## HfO₂ (space group Pca2₁, #29), V_O-Zr_Hf pair, charge -1, spin 1/2, on the O site with 4 Hf at a mean 2.18 Å, about C1 symmetry, nucleus: O with 2 Hf at 2.01 to 2.08 Å and 1 Zr at 2.21 Å, 2.21 Å from the atom with the most spin
PBEsol on HSE06 geometries results
remark: the electron may be partly the host's own
¹⁷O isotropic hyperfine coupling constant: -7.03 MHz
¹⁷O dipolar hyperfine coupling T (A∥ = a_iso + 2T): -3.65 MHz
¹⁷O quadrupole coupling constant: 1.57 MHz
integrated spin magnetization in the atom's Voronoi volume: 0.051 electrons